First-principles data

Ba$_{2}$CdCu [R3m], in the unit cell of Ba$_{2}$AgCu
functional: TASK
N(E) within ~0.2 eV of E$_{F}$: 0.845 states/eV per atom
mean carrier speed at the Fermi energy: 3.918 10⁵ m/s

AlCaHfIr$_{2}$ [I$\bar{4}$m2]
functional: GGA-PBEsol
N(E) within ~0.2 eV of E$_{F}$: 0.492 states/eV per atom
Hill shear modulus: 37.52 GPa
Hill-averaged Young's modulus: 102.7 GPa
C11: 155.9 GPa
C12: 107.4 GPa
C13: 110.8 GPa

CuHfPdPt [I$\bar{4}$m2], +2.4% equibiaxial strain in (001), other strain components zero
functional: HSE
N(E) within ~0.2 eV of E$_{F}$: 0.326 states/eV per atom
mean carrier speed at the Fermi energy: 6.414 10⁵ m/s
E$_{strain}$: 20.46 meV/atom
half-trace of the in-plane stress tensor (compression negative): 8.329 GPa

Pt [Im$\bar{3}$m]
functional: N12
N(E) within ~0.2 eV of E$_{F}$: 0.998 states/eV per atom
mean carrier speed at the Fermi energy: 6.565 10⁵ m/s
energy relative to fcc: 91.71 meV/atom

CaCdTe$_{2}$ [P4/mmm]
functional: HSE
N(E) within ~0.2 eV of E$_{F}$: 0.182 states/eV per atom
mean carrier speed at the Fermi energy: 3.717 10⁵ m/s

AlCV$_{2}$ MAX phase [P6$_{3}$/mmc], +4.5% uniaxial deformation along [1$\bar{1}$00], cell otherwise fixed
functional: GGA-PBEsol
N(E) within ~0.2 eV of E$_{F}$: 0.595 states/eV per atom
E$_{strain}$: 24.89 meV/atom
applied uniaxial stress (σ > 0 for tension): 14.32 GPa

CGeSi$_{6}$ [R3m], under an applied pressure of 5 GPa
functional: r²SCAN
N(E) within ~0.2 eV of E$_{F}$: 0.034 states/eV per atom

Cu2ZnSnS4 [P-42m], -3.6% biaxial strain in the (001) plane
functional: rVV10
N(E) within ~0.2 eV of E$_{F}$: 0.101 states/eV per atom
E$_{strain}$: 13.90 meV/atom
half-trace of the in-plane stress tensor (compression negative): -3.031 GPa

Al$_{2}$Cu$_{3}$Mo [P4/mmm]
functional: WC
N(E) within ~0.2 eV of E$_{F}$: 0.191 states/eV per atom

HfSeTe [P3m1]
functional: rVV10
N(E) within ~0.2 eV of E$_{F}$: 0.237 states/eV per atom

Fe$_{3}$VZr$_{2}$ [R$\bar{3}$m], under an applied pressure of 12 GPa
functional: optB88-vdW+SOC
N(E) within ~0.2 eV of E$_{F}$: 1.125 states/eV per atom
maximum local spin moment: 1.034 μ_B
maximum absolute local orbital moment: 0.046 μ_B

Pt$_{3}$Se$_{4}$Te$_{2}$ [P$\bar{3}$m1]
functional: HSE
N(E) within ~0.2 eV of E$_{F}$: 0.184 states/eV per atom

Rh$_{2}$W [Immm]
functional: MS-PBEl
N(E) within ~0.2 eV of E$_{F}$: 0.958 states/eV per atom
mean carrier speed at the Fermi energy: 4.002 10⁵ m/s

CoCu$_{7}$ [Fm$\bar{3}$m]
functional: GGA-PBEsol
remark: not the ground state
N(E) within ~0.2 eV of E$_{F}$: 0.695 states/eV per atom
spin polarisation of the electronic states near the Fermi level: -49.37 %
Hill shear modulus: 62.93 GPa
Hill-averaged Young's modulus: 168.3 GPa
C11: 215.2 GPa
C12: 151.1 GPa

Hf$_{2}$S$_{4}$Te$_{2}$Zr [P3m1], under an applied pressure of 2 GPa
functional: r2SCAN+D3(BJ)
N(E) within ~0.2 eV of E$_{F}$: 0.211 states/eV per atom

InPd$_{3}$ [Pm$\bar{3}$m], uniaxial strain ∥ [001]: -1%
functional: r²SCAN
N(E) within ~0.2 eV of E$_{F}$: 0.727 states/eV per atom
mean carrier speed at the Fermi energy: 3.876 10⁵ m/s
E$_{strain}$: 0.193 meV/atom
applied uniaxial stress (σ > 0 for tension): -0.450 GPa

Ge$_{2}$SnTa [Pmc2$_{1}$]
functional: r²SCAN
N(E) within ~0.2 eV of E$_{F}$: 0.433 states/eV per atom

CGaNbZr [P$\bar{3}$m1]
functional: WC
N(E) within ~0.2 eV of E$_{F}$: 0.305 states/eV per atom

YAu [Cmcm]
functional: GGA-PBEsol
N(E) within ~0.2 eV of E$_{F}$: 0.706 states/eV per atom
mean carrier speed at the Fermi energy: 3.787 10⁵ m/s

S$_{2}$SeTeTi$_{2}$ [P3m1]
functional: r2SCAN+rVV10
N(E) within ~0.2 eV of E$_{F}$: 0.289 states/eV per atom

CrB-type CaSi, uniaxial strain ∥ [100]: -2%
functional: PBEsol+D3
N(E) within ~0.2 eV of E$_{F}$: 0.481 states/eV per atom
mean carrier speed at the Fermi energy: 3.851 10⁵ m/s
E$_{strain}$: 2.699 meV/atom
applied uniaxial stress (σ > 0 for tension): -1.800 GPa

BaGaPdSr [R3m], under an applied pressure of 2 GPa
functional: HSE03
N(E) within ~0.2 eV of E$_{F}$: 0.878 states/eV per atom
mean carrier speed at the Fermi energy: 3.661 10⁵ m/s

AlNY$_{3}$ [Pm$\bar{3}$m], +0.8% isotropic strain within the (111) plane
functional: BLYP
N(E) within ~0.2 eV of E$_{F}$: 0.431 states/eV per atom
E$_{strain}$: 1.609 meV/atom
half-trace of the in-plane stress tensor (compression negative): 1.355 GPa

NiV [P2$_{1}$/m]
functional: DFT-LDA
N(E) within ~0.2 eV of E$_{F}$: 1.242 states/eV per atom
mean carrier speed at the Fermi energy: 2.494 10⁵ m/s

YZr3N4 [Pm-3m]
functional: DFT-LDA
N(E) within ~0.2 eV of E$_{F}$: 0.282 states/eV per atom

Pt5Cd [P4/mmm]
functional: HSE
N(E) within ~0.2 eV of E$_{F}$: 0.779 states/eV per atom

Al$_{3}$Ga$_{2}$Rh [Immm]
functional: HSE
N(E) within ~0.2 eV of E$_{F}$: 0.248 states/eV per atom

hcp Al [P63/mmc], +2.4% shear strain between [1-100] and [0001]
functional: r2SCAN-L
N(E) within ~0.2 eV of E$_{F}$: 0.408 states/eV per atom
mean carrier speed at the Fermi energy: 14.27 10⁵ m/s
E$_{strain}$: 1.460 meV/atom
tangential stress: 0.785 GPa

NiTa$_{2}$ [I4/mmm]
functional: DFT-LDA
N(E) within ~0.2 eV of E$_{F}$: 0.943 states/eV per atom
mean carrier speed at the Fermi energy: 3.848 10⁵ m/s

GeNb$_{2}$SiTi$_{2}$ [P4mm]
functional: BEEF-vdW
N(E) within ~0.2 eV of E$_{F}$: 0.666 states/eV per atom

Ti$_{5}$WZn$_{2}$ [I4/mmm]
functional: rev-vdW-DF2
N(E) within ~0.2 eV of E$_{F}$: 1.408 states/eV per atom

Cu$_{4}$HgO$_{5}$ [I4/m]
functional: BLYP
N(E) within ~0.2 eV of E$_{F}$: 0.647 states/eV per atom